Computed values

r²SCAN+D3(BJ)-ATM predicts that an antimony dopant on a tellurium site (Sb_Te) (7-fold site) in KNaPtTe2 (space group Cmc21) (1 in every 12 substituted) (remark: doubtful: it includes the strain energy of another functional's geometry) has a substitutional energy of 1.27 eV.
HSE06 gives a silicon dopant on an antimony site (Si_Sb) (site 3 of 3) in In2AsSb (space group Pm) (1 in every 6 substituted) (remark: doubtful: it includes the strain energy of another functional's geometry) a substitutional energy of 1.40 eV.
MACE-MPA-0+D3(BJ) (machine-learned potential) gives a mercury dopant on an aluminum site (Hg_Al) (next to 2 P and 2 Sb) in Al3P2Sb (space group I-4m2) (1 in every 15 substituted) a substitutional energy of 1.13 eV.
PET-MAD-S 1.6 (machine-learned potential) gives a zirconium dopant on a calcium site (Zr_Ca) (next to 6 Au and 2 Pd) in Ca6PdAu5 (space group C2/m) (1 in every 18 substituted) a substitutional energy of 0.55 eV.
N12 gives a scandium dopant on a tungsten site (Sc_W) in epsilon-Fe2N-type ditungsten carbide (1 in every 18 substituted) a substitutional energy of -1.22 eV.
HSE06 gives a nitrogen dopant on a carbon site (N_C) (site 1 of 4) in SnSi7C8 (space group C2) (1 in every 24 substituted) (remark: doubtful: the cell isn't fully relaxed) a substitutional energy of -0.03 eV.
PBEsol gives a molybdenum dopant on a germanium site (Mo_Ge) in GeCu2O4 (space group Fddd) (1 in every 4 substituted) a substitutional energy of -1.37 eV.
optB88-vdW gives a tungsten dopant on a scandium site (W_Sc) in Sc2NO (space group R-3m) (1 in every 26 substituted) (remark: doubtful: it includes the strain energy of another functional's geometry) a substitutional energy of 4.47 eV.
PET-OMat-S (machine-learned potential) predicts that Ba substituting for K in K2ScRuO6 (space group Fm-3m) (1 in 8) has a substitutional energy of -3.56 eV.
rVV10 predicts that P substituting for Sb (site 2 of 3) in BiSb3Se4Te2 (space group P1) (1 in 9) has a substitutional energy of 0.79 eV.
r2SCAN predicts that an iodine dopant on a tellurium site (I_Te) in Ir2AuTe4 (space group Fd-3m) (1 in every 32 substituted) (remark: doubtful: two programs disagree under PBEsol) has a substitutional energy of 0.50 eV.
r2SCAN gives Li substituting for Ti in tetragonal SrTiO3 (space group I4/mcm) (1 in 8) a substitutional energy of 10.67 eV.
rMS-RPBEl predicts that a germanium dopant on a niobium site (Ge_Nb) in A15 niobium-tin (space group Pm-3n) (1 in every 24 substituted) (remark: doubtful: it includes the strain energy of another functional's geometry) has a substitutional energy of 0.02 eV.
PBEsol predicts that a rubidium dopant on a cesium site (Rb_Cs) in Cs2PdH2 (space group I4/mmm) (1 in every 10 substituted) has a substitutional energy of 0.09 eV.
r²SCAN+rVV10 gives an aluminum dopant on a silicon site (Al_Si) (site 3 of 6) in GeSi3C (space group R3m) (1 in every 18 substituted) a substitutional energy of 1.21 eV.
SevenNet-l3i5 (machine-learned potential) predicts that a cobalt dopant on a rhodium site (Co_Rh) (9-fold site) in Rh2Al5 (space group P63/mmc) (1 in every 8 substituted) has a substitutional energy of 0.64 eV.
BEEF-vdW gives a chlorine dopant on an oxygen site (Cl_O) in Y3O (space group R-3c) (1 in every 8 substituted) a substitutional energy of 3.25 eV.
HSE06 gives a lead dopant on a silver site (Pb_Ag) (10-fold site) in CaAg6Ga4 (space group P-6m2) (1 in every 18 substituted) (remark: doubtful: it includes the strain energy of another functional's geometry) a substitutional energy of 0.45 eV.
HSE06 predicts that an arsenic dopant on an iron site (As_Fe) in L12 FePd3 (1 in every 8 substituted) (remark: doubtful) has a substitutional energy of 0.10 eV.
MACE-MPA-0 (machine-learned potential) gives Hg substituting for Zn in CaCu8Zn4 (space group C2/m) (1 in 8) a substitutional energy of 0.74 eV.
PBEsol predicts that a nickel dopant on a cobalt site (Ni_Co) in Sc3CoIn (space group P63/mmc) (1 in every 6 substituted) has a substitutional energy of -0.14 eV.
r2SCAN gives O substituting for As (site 2 of 3) in In6PAs5 (space group R3) (1 in 20) (remark: doubtful) a substitutional energy of -0.56 eV.
r²SCAN+D3(BJ) gives Bi substituting for Se (site 5 of 6) in W2Se3Te (space group P1) (1 in 12) a substitutional energy of 2.53 eV.
PBEsol gives an aluminum dopant on a tin site (Al_Sn) in Ag2MnSnS4 (space group I-4) (1 in every 4 substituted) a substitutional energy of -1.41 eV.
HSE06 predicts that a scandium dopant on a titanium site (Sc_Ti) in Zr2TiSi2 (space group P4/mbm) (1 in every 6 substituted) has a substitutional energy of 0.13 eV.
OFR2 predicts that an aluminum dopant on a zinc site (Al_Zn) in Ti2RuZn (space group P4/mmm) (1 in every 8 substituted) (remark: doubtful: it includes the strain energy of another functional's geometry) has a substitutional energy of -0.27 eV.
HSE06 gives a bismuth dopant on a phosphorus site (Bi_P) in CdSnPAs (space group P1) (1 in every 10 substituted) (remark: doubtful: it includes the strain energy of another functional's geometry) a substitutional energy of 0.73 eV.
r2SCAN predicts that a mercury dopant on an indium site (Hg_In) in Ba2InReO6 (space group Fm-3m) (1 in every 4 substituted) (remark: doubtful: it includes the strain energy of another functional's geometry) has a substitutional energy of 3.41 eV.
HSE06 gives a mercury dopant on an indium site (Hg_In) (12-fold site) in In2Au2Sn3 (space group I4mm) (1 in every 10 substituted) a substitutional energy of 0.04 eV.
HSE06 gives an indium dopant on an aluminum site (In_Al) (next to 10 Al and 3 Co) in Co2Al5 (space group P63/mmc) (1 in every 20 substituted) a substitutional energy of 1.02 eV.
PBEsol predicts that a phosphorus dopant on an oxygen site (P_O) (2-fold site) in lithium niobate (space group Pm) (1 in every 18 substituted) has a substitutional energy of 6.21 eV.
HSE06 predicts that a nickel dopant on a copper site (Ni_Cu) in NiAs-type SnCu (1 in every 16 substituted) has a substitutional energy of -0.63 eV.